Calculated properties

PET-OMat-S (machine-learned potential) run on Ge4SSe2Te (Pm) (remark: doubtful: it includes the strain energy of another functional's geometry) finished: energy of formation = -0.17 eV/atom
optB88-vdW run on tungsten molybdenum telluride WMoTe4 (P-6m2, hexagonal), +1% biaxial strain in the (0001) plane finished: calculated band gap = 0.63 eV